* CaYPt2, (110) film, about 10 Å thick (on the ordered crystal's own axes), with Ba for the outermost Ca: PBEsol density of states within about 0.2 eV of the Fermi energy 0.482 states/eV per atom
* YScN₂ (Pmm2), neutral vacancy on the Sc sublattice (VSc) (site 2 of 4), periodic cell with 32 atoms: PBEsol calculated widest band gap in the vicinity of the Fermi level 0.262 eV, calculated E_LUMO − E_HOMO 0.000 eV
* Mg₁₅Mn (P6̄m2): HISS density of states within about 0.4 eV of the Fermi energy 0.322 states/eV per atom, spin polarization around the Fermi energy -4.53 %, maximum spin magnetic moment on a single atom 4.734 μ_B
* anti-CdI2-type Ta₂C: r²SCAN+SOC density of states within about 0.4 eV of the Fermi energy 0.219 states/eV per atom